## the aqueous cleavage of the Ti-O bond of Ti(OH)3-OSi(OH)3 (a cluster model of a silicate of Ti) by HF, 3 further explicit waters, etchant at 1 mol/L, a path on which the metal first binds the new group
ωB97M-V/SMD//B3LYP-D4 results
remark: this method missed its lab check; includes the metal's uptake of water; the metal may hold too few waters; forms with a further bridge, which can be much lower, were left out
relative free energy of the product complex (PC) at 25 °C, with the sum of the isolated reactants set to zero: -12.9 kJ mol⁻¹

## cleavage by aqueous H3PO4 of the Si–O bond in the PSG cluster model Si(OH)3-OPO(OH)2, associative attack at 1 molar etchant, with 3 more water molecules included explicitly
PBE0-D3(BJ)/SMD//B3LYP-D4 results
remark: this method missed its lab check
relative free energy of the product complex (PC) at 25 °C, with the sum of the isolated reactants set to zero: -27.3 kJ mol⁻¹

## cleavage of the Ti–O bond by aqueous HF2⁻ in the Ti(OH)3-OTi(OH)3 cluster model of TiO2, explicit solvation by 6 further H2O, 1 mol dm⁻³ etchant, mechanism in which the metal first coordinates the new ligand
LC-ωPBE-D3(BJ)/SMD//B3LYP-D4 results
remark: this method missed its lab check; includes the metal's uptake of water; the metal may hold too few waters; forms with a further bridge, which can be much lower, were left out
relative free energy of the product complex (PC) at 25 °C, with the sum of the isolated reactants set to zero: -33.8 kJ mol⁻¹

## neutral hydrolysis in water of the Si–C linkage in SiF3–CH2NH2 (cluster model of a low-k film as made or after plasma exposure), 3 additional explicit water molecules, pure water, associative mechanism
PBE0-D3(BJ)/SMD//B3LYP-D4 results
remark: this method missed its lab check
relative free energy of the product complex (PC) at 25 °C, with the sum of the isolated reactants set to zero: -155.2 kJ mol⁻¹

## aqueous SiF3-CH2CH2SiH3 + HF2⁻ reaction (Si-C bond broken, SiC or SiCO cluster model), associative attack at 1 molar etchant, with 3 more water molecules included explicitly
ωB97M-V/SMD//B3LYP-D4 results
remark: this method missed its lab check
relative free energy of the product complex (PC) at 25 °C, with the sum of the isolated reactants set to zero: -99.6 kJ mol⁻¹

## the aqueous cleavage of the In-O bond of In(OH)2(H2O)-OZn(OH)(H2O)2 (a cluster model of an oxide of In, Ga, Zn or Sn, such as IGZO or ITO) by HF2⁻, 3 further explicit waters, etchant at 1 mol/L, a path on which the metal first binds the new group
r²SCAN-D4/SMD//B3LYP-D4 results
remark: this method missed its lab check; includes the metal's uptake of water; the metal may hold too few waters; forms with a further bridge, which can be much lower, were left out
relative free energy of the product complex (PC) at 25 °C, with the sum of the isolated reactants set to zero: -46.3 kJ mol⁻¹

## the aqueous cleavage of the Al-N bond of AlCl2(H2O)-NH2 (a cluster model of AlN) by H3PO4, 3 further explicit waters, etchant at 1 mol/L, a path on which the metal first binds the new group
PBE0-D3(BJ)/SMD//B3LYP-D4 results
remark: this method missed its lab check; includes the metal's uptake of water; the metal may hold too few waters
relative free energy of the product complex (PC) at 25 °C, with the sum of the isolated reactants set to zero: -53.5 kJ mol⁻¹

## the aqueous cleavage of the Zr-N bond of ZrF3-NH2 (a cluster model of the oxidised surface of a nitride of Zr) by H2O2 (keeping its O-O bond), 3 further explicit waters, etchant at 1 mol/L, a path on which the metal first binds the new group
PBE0-D3(BJ)/SMD//B3LYP-D4 results
remark: this method missed its lab check; includes the metal's uptake of water; the metal may hold too few waters
relative free energy of the product complex (PC) at 25 °C, with the sum of the isolated reactants set to zero: -152.2 kJ mol⁻¹

## the aqueous cleavage of the Si-O bond of Si(OH)F2-OH by HF with HCl, 3 further explicit waters, etchant at 1 mol/L, its parts already together, associative path
LC-ωPBE-D3(BJ)/SMD//B3LYP-D4 results
remark: this method missed its lab check
relative free energy of the product complex (PC) at 25 °C, with the sum of the isolated reactants set to zero: 8.3 kJ mol⁻¹

## Si(NH2)2(OH)-NHSiH3 + H3PO4 reaction in water (Si–N bond breaking, silicon nitride cluster model), associative attack at 1 molar etchant, with 6 more water molecules included explicitly
LC-ωPBE-D3(BJ)/SMD//B3LYP-D4 results
remark: this method missed its lab check
relative free energy of the product complex (PC) at 25 °C, with the sum of the isolated reactants set to zero: -100.9 kJ mol⁻¹

## Si–N bond scission by NH4⁺/HF2⁻ in water for the Si(NHSiH3)(OH)2-NHSiH3 cluster model of silicon nitride, associative mechanism, 3 additional explicit waters, preformed etchant complex at 1 mol/L
r²SCAN-D4/SMD//B3LYP-D4 results
remark: this method missed its lab check
relative free energy of the product complex (PC) at 25 °C, with the sum of the isolated reactants set to zero: -29.4 kJ mol⁻¹

## Si-N bond breaking by acid hydrolysis (H3O⁺ in water, Si3N4 cluster model SiF3-NHSiH3), associative attack at 1 molar etchant, with 3 more water molecules included explicitly
PBE0-D3(BJ)/SMD//B3LYP-D4 results
remark: this method missed its lab check
relative free energy of the product complex (PC) at 25 °C, with the sum of the isolated reactants set to zero: -19.8 kJ mol⁻¹

## cleavage of the Si–N bond by aqueous OH⁻ in the Si(OH)3-N(CH3)SiH3 cluster model of SiCN, associative attack at 1 molar etchant, with 3 more water molecules included explicitly
PBE0-D3(BJ)/SMD//B3LYP-D4 results
remark: this method missed its lab check
relative free energy of the product complex (PC) at 25 °C, with the sum of the isolated reactants set to zero: -47.3 kJ mol⁻¹

## HF-induced splitting of SiF3-GeH3 (SiGe model cluster) at its Si–Ge bond under aqueous conditions, associative attack at 1 molar etchant, with 3 more water molecules included explicitly
ωB97M-V/C-PCM//B3LYP-D4 results
remark: this method missed its lab check
relative free energy of the product complex (PC) at 25 °C, with the sum of the isolated reactants set to zero: -80.4 kJ mol⁻¹

## breaking of the germanium–germanium bond in GeH(OH)2-GeH3 (a molecular model of germanium) by the HF2⁻ anion with the NH4⁺ cation in water, associative mechanism, 3 additional explicit waters, preformed etchant complex at 1 mol/L
PBE0-D3(BJ)/SMD//B3LYP-D4 results
remark: this method missed its lab check
relative free energy of the product complex (PC) at 25 °C, with the sum of the isolated reactants set to zero: 8.3 kJ mol⁻¹

## HF-induced splitting of Zr(OH)F2-OZr(OH)3 (ZrO2 model cluster) at its Zr–O bond under aqueous conditions, explicit solvation by 3 further H2O, 1 mol dm⁻³ etchant, mechanism in which the metal first coordinates the new ligand
r²SCAN-D4/SMD//B3LYP-D4 results
remark: this method missed its lab check; includes the metal's uptake of water; the metal may hold too few waters; forms with a further bridge, which can be much lower, were left out
relative free energy of the product complex (PC) at 25 °C, with the sum of the isolated reactants set to zero: -98.3 kJ mol⁻¹

## aqueous Si(OH)2F-CH2SiH3 + NH2O⁻ reaction (Si-C bond broken, SiC or SiCO cluster model), associative attack at 1 molar etchant, with 3 more water molecules included explicitly
PBE0-D3(BJ)/SMD//B3LYP-D4 results
remark: this method missed its lab check
relative free energy of the product complex (PC) at 25 °C, with the sum of the isolated reactants set to zero: -88.0 kJ mol⁻¹

## Si-N cleavage reaction in silicon nitride wet etching by aqueous H2PO4⁻ (model cluster Si(NH2)(OH)2-NHSiH3), associative attack at 1 molar etchant, with 3 more water molecules included explicitly
ωB97M-V/C-PCM//B3LYP-D4 results
remark: this method missed its lab check
relative free energy of the product complex (PC) at 25 °C, with the sum of the isolated reactants set to zero: -29.0 kJ mol⁻¹

## SiH2(OH)-GeH3 + NH4⁺/F⁻ (aqueous Si–Ge cleavage, SiGe cluster model), associative mechanism, 3 additional explicit waters, preformed etchant complex at 1 mol/L
r²SCAN-D4/SMD//B3LYP-D4 results
remark: this method missed its lab check
relative free energy of the product complex (PC) at 25 °C, with the sum of the isolated reactants set to zero: -63.1 kJ mol⁻¹